{"compound": "Ag2CdZn3Ga2S8", "space_group": "P1", "method": "r²SCAN", "dE_g/dT due to thermal expansion at 300 K [meV/K]": -0.07, "ΔE_g from zero-point lattice expansion [meV]": -20, "band gap shift at 300 K due to zero-point and thermal lattice expansion [meV]": -31}
{"compound": "Ag2AlBS4", "space_group": "I-4", "method": "r²SCAN", "dE_g/dT due to thermal expansion at 300 K [meV/K]": -0.04, "ΔE_g from zero-point lattice expansion [meV]": -26, "band gap shift at 300 K due to zero-point and thermal lattice expansion [meV]": -27}
{"compound": "rocksaline MgMoN2", "method": "r²SCAN", "explicit (electron-phonon) part of the temperature derivative of the energy gap at 300 K [meV/K]": -0.12, "electron-phonon zero-point renormalization of the band gap (fixed lattice) [meV]": -79, "constant-volume vibrational band-gap renormalisation at 300 K [meV]": -97}
{"compound": "Zn2SnO4", "space_group": "P4122", "method": "r²SCAN", "explicit (electron-phonon) part of the temperature derivative of the energy gap at 300 K [meV/K]": -0.56, "electron-phonon zero-point renormalization of the band gap (fixed lattice) [meV]": -373, "constant-volume vibrational band-gap renormalisation at 300 K [meV]": -460}